First-principles data

r2SCAN+rVV10 gives Ti3MoRh2 in P4/mmm (on the lattice of Ti3MoCu2) a density of states within about 0.2 eV of the Fermi level of 0.641 states/eV per atom.

DFT (PBEsol) gives B2 AlNi a density of 6.066 g/cm³, a mean distance to the nearest neighbour of 2.479 Å, a lattice constant a of 2.862 Å and a mean distance from the Ni site to its 8 nearest neighbours of 2.479 Å. Measurements on it find a density of 5.86 g/cm³ and a = 2.89 Å (β, cP2).

DFT-LDA predicts that GaPOS₃ in P1, triclinic has a mean electronic relative permittivity of 4.863 and a long-wavelength refractive index (mean over directions) of 2.205.

rVV10 predicts that CuNiC₄N₄ in Cmcm, orthorhombic has an energy of formation of 0.32 eV per atom.